[ωB97X-D3(BJ)] gaseous B(SH)3⁻, doublet, anion of: tris(sulfanyl)borane (remark: the ion is at best metastable): length of the shortest bond between central B and ligand S = 1.853 Å, longest B–S distance from the central atom to a ligand = 1.876 Å, smallest S–B–S bond angle = 112 °, widest S–B–S angle = 119 °